Simulation summary

rev-vdW-DF2 gives (CH3)2NNH2(ads) on Ru(0001) at a preadsorbed dmpd coverage of 1.3 nm⁻² (1.59 nm² cell, dmpd: 2,4-dimethylpentadienyl) a nearest surface Ru distance from adsorbate N of 2.20 Å, a d(C–N) in the adsorbate of 1.48 Å and a N–N bond length in the adsorbate of 1.48 Å.